{"formula": "Rh(111) with 1.0 Cl per nm² on its terrace", "case": "etch step *Rh + *Cl → RhCl(g) (the Rh is an adatom, and takes Cl from the terrace), 0.99 nm² cell", "xc": "rev-vdW-DF2//r²SCAN+rVV10", "remark": "not checked against measurements; its electronic state is in doubt; r2SCAN+rVV10's magnetism here may be an artefact; the open-shell product is less sure", "energy change of reaction through to fully separated products [eV]": 4.34, "desorption energy (E_des) of the gas-phase product [eV]": 4.36}
{"formula": "the reaction MoH(Cp)* → Mo(Cp)* + H* on Si-terminated tetragonal MoSi2(112)", "xc": "optB88-vdW//rev-vdW-DF2", "remark": "this method puts whole depositions too far uphill", "ΔE of reaction with adsorbates at infinite separation [eV]": -0.88}
{"formula": "amorphous organosilicate dielectric (SiCOH) with a CH2 bridge fraction of 0.25 (model composition Si32C16O48H32)", "case": "reaction Si-C + HF → Si-F + H-C of one molecule with one Si-C bond, at one 1.85 Å bond picked for a low transition state, with the attacked Si bonded to 2 O and 2 C, and the leaving C to 2 H and 2 Si at angles of 107°, 108° and 120° to the bond", "xc": "rev-vdW-DF2 on r²SCAN+rVV10 geometries", "remark": "the same calculation in r2SCAN+rVV10 missed its lab check on reaction energies; the glass is a bond-switching model", "E(product) − E(empty glass) − E(free molecule) [eV]": -1.45}
{"formula": "the reaction Ta(NH3)Cp(CO)* → Ta(NH2)Cp(CO)* + H* on N-terminated ε-TaN(10-11)", "xc": "r²SCAN+rVV10//rev-vdW-DF2", "remark": "this method puts whole depositions too far uphill", "ΔE of reaction with adsorbates at infinite separation [eV]": -1.56}
{"formula": "model SiOCH: methylated a-SiO2, 2.8 Si-CH3 nm⁻², 1.4 OH nm⁻²", "case": "reaction OH* + BuSH → SBu* + H2O (BuSH = butanethiol), 1.45 nm² cell", "xc": "r²SCAN+rVV10", "remark": "not checked against measurements; one patch of a glass that a learned potential made; the slab may have a lower form", "E(adsorbed products) − E(separated reactants) [eV]": -0.02, "reaction energy between isolated reactants and isolated products [eV]": 0.29, "product desorption energy [eV]": 0.32}
{"formula": "the reaction Mo(CH2CHCH2)Cp(CO)* → MoCp(CO)* + CH2CHCH2* on Mo(111)", "xc": "RPBE//rev-vdW-DF2", "remark": "this method puts whole depositions too far uphill", "ΔE of reaction with adsorbates at infinite separation [eV]": -0.53}
{"formula": "decomposition of surface-bound CHCH2OH to surface-bound CCH2OH and hydrogen adatom on Co(0001)", "xc": "r²SCAN+rVV10//rev-vdW-DF2", "remark": "not checked against measurements", "ΔE of reaction with adsorbates at infinite separation [eV]": -0.10}
{"formula": "surface reaction CH3CH* + O* ⟶ CH2CH* + OH* on the Ir(111) slab", "xc": "rev-vdW-DF2", "remark": "not checked against measurements", "ΔE of reaction with adsorbates at infinite separation [eV]": -0.06}
{"formula": "the reaction SiF4* → SiF3* + F* on Ru(0001)", "xc": "optB88-vdW//rev-vdW-DF2", "remark": "not checked against measurements", "ΔE of reaction with adsorbates at infinite separation [eV]": 0.09}
{"formula": "amorphous HfO2 with 6.7×10¹⁴ OH/cm²", "case": "reaction HfCl4 → HfCl3* + Cl* at a full inhibitor layer of acetic acid (bound by AcOH + OH* → C2H3O2* + H2O; 6.7 per nm²), less one molecule per cell,, 1.19 nm² cell", "xc": "rev-vdW-DF2//r²SCAN+rVV10", "remark": "not checked against measurements; one patch of a glass that a learned potential made", "E(adsorbed products) − E(separated reactants) [eV]": -0.23}
{"formula": "organosilicate glass (SiCOH) with CH3/Si = 2/3 (Si27C18O45H54 model)", "case": "reaction Si-CH3 + HCl → Si-Cl + CH4 of one molecule with one Si-CH3 bond, at one 1.83 Å bond picked for a low transition state, with the attacked Si bonded to 3 O and 1 C, and the leaving C to 3 H and 1 Si at angles of 111°, 111° and 111° to the bond", "xc": "rev-vdW-DF2 on r²SCAN+rVV10 geometries", "remark": "the same calculation in r2SCAN+rVV10 missed its lab check on reaction energies; the glass is a bond-switching model", "E(reacted glass) + E(gas-phase by-product) − E(pristine glass) − E(gas-phase reactant) [eV]": -0.84}
{"formula": "amorphous Al2O3 with 7.2×10¹⁴ OH/cm²", "case": "reaction CF3COOH → O2CCF3* + H*, 1.11 nm² cell", "xc": "rev-vdW-DF2//r²SCAN+rVV10", "remark": "not checked against measurements; one patch of a glass that a learned potential made; other bonds change too; the product is barely a minimum; the slab has a lower form", "E(adsorbed products) − E(separated reactants) [eV]": -1.19}
{"formula": "TiN(100) (clean surface)", "case": "reaction pyridine → C5H4N* + H* (by C-H scission, on the surface's metal atoms), 1.16 nm² cell", "xc": "RPBE//r²SCAN+rVV10", "remark": "not checked against measurements; its electronic state is in doubt", "E(adsorbed products) − E(separated reactants) [eV]": 0.53}
{"formula": "hydroxylated tetragonal SrTiO3(001), SrO-ended, with 3.3 OH that bridge two Sr and 3.3 lattice OH per nm²", "case": "etch step HF(g) → F (on 2 Sr) + H (on 1 OH) (HF splitting its H-F bond, starting over Sr and O), 1.21 nm² cell", "xc": "rev-vdW-DF2//r²SCAN+rVV10", "remark": "not checked against measurements; the surface is metastable, as it has a lower form", "energy of reaction, separated reactants to product [eV]": -1.31, "ΔE of the same dissociation (separated reactants → most stable product found, not necessarily bonded as written) [eV]": -1.74}
{"formula": "*CH3NH2 → *CH2NH2 + *H on the Co/Si-terminated CoSi2(110) facet", "xc": "rev-vdW-DF2", "remark": "not checked against measurements", "ΔE of reaction with adsorbates at infinite separation [eV]": 0.09}
{"formula": "amorphous TiO2 with 4.1×10¹⁴ OH/cm²", "case": "reaction [C6H6N]* + HfCl4 → Cl* + [C6H6N]HfCl3 at a full inhibitor layer of aniline (bound by aniline + OH* → C6H6N* + H2O; 2.7 per nm²), less one molecule per cell,, 1.46 nm² cell", "xc": "optB88-vdW//r²SCAN+rVV10", "remark": "not checked against measurements; in the adsorbed product the ligand only bridges to the surface; one patch of a glass that a learned potential made", "E(adsorbed products) − E(separated reactants) [eV]": -1.34}
{"formula": "bare NiSi(010) surface, indexed in Pnma with b as the shortest axis", "case": "reaction [C4H9S]* + HfCl4 → Cl* + [C4H9S]HfCl3 at a full inhibitor layer of butanethiol (bound by BuSH → C4H9S* + H*; 4.4 per nm²), less one molecule per cell,, 1.13 nm² cell", "xc": "optB88-vdW//r²SCAN+rVV10", "remark": "not checked against measurements; the reference layer relaxed to a lower form; the separated products may be too high; the slab has a lower form", "reaction energy between isolated reactants and isolated products [eV]": 1.10}
{"formula": "the reaction SiH(CH3)2* → SiHCH3* + CH3* on Ni(111)", "xc": "rev-vdW-DF2", "remark": "not checked against measurements", "ΔE of reaction with adsorbates at infinite separation [eV]": -0.02}
{"formula": "W(CH3)* → W* + CH3* on the W(110) surface", "xc": "r²SCAN+rVV10//rev-vdW-DF2", "remark": "this method puts whole depositions too far uphill", "ΔE of reaction with adsorbates at infinite separation [eV]": -0.42}
{"formula": "reaction SiBr* → Br* + Si* on Si-terminated C49-TiSi2(021) (axes a < c < b)", "xc": "RPBE//rev-vdW-DF2", "remark": "not checked against measurements", "ΔE of reaction with adsorbates at infinite separation [eV]": 0.01}
{"formula": "amorphous Al3O3N", "case": "reaction Al-N + H2O → Al-OH + H-N of one molecule with one Al-N bond, at one 1.78 Å bond picked as typical, with the attacked Al bonded to 2 O and 2 N, and the leaving N to 4 Al at angles of 94°, 110° and 116° to the bond", "xc": "PBE0-D3(BJ) on r²SCAN+rVV10 geometries", "remark": "the same calculation in r2SCAN+rVV10 missed its lab check on reaction energies; a learned potential made the glass; other bonds change too; the search is unsure in glasses with a metal; the attacked bond doesn't fully break", "E(product) − E(empty glass) − E(free molecule) [eV]": 0.63}
{"formula": "hydrogenated amorphous silicon-carbon alloy (a-SiC:H) with 42 at.% H (model composition Si40C44H60)", "case": "reaction Si-H + HF → Si-F + H2 of one molecule with one Si-H bond, lowest found in a search over such bonds", "xc": "rev-vdW-DF2 on r²SCAN+rVV10 geometries", "remark": "the same calculation in r2SCAN+rVV10 missed its lab check on reaction energies; the glass is a bond-switching model", "E(reacted glass) + E(gas-phase by-product) − E(pristine glass) − E(gas-phase reactant) [eV]": -1.44}
{"formula": "the reaction CHNH* → CH* + NH* on Si-terminated MnP-type RhSi(011) (axes b < a < c)", "xc": "r²SCAN+rVV10//rev-vdW-DF2", "remark": "not checked against measurements", "ΔE of reaction with adsorbates at infinite separation [eV]": 1.32}
{"formula": "Si(100)-(2×1) slab fully Br-capped at the dimers, one Br per dimer atom", "case": "etch step (*Si)2(*SiBr)SiBr + Br2(g) → (*Si)2SiBr2 + *SiBr2 (Br2 breaking the Si-Si dimer bond), 1.18 nm² cell", "xc": "HSE06-D3(BJ)//r²SCAN+rVV10 with a ωB97M-V cluster correction", "remark": "not checked against measurements; a ligand bridges two atoms, which the equation doesn't show", "energy of reaction, separated reactants to product [eV]": -0.06}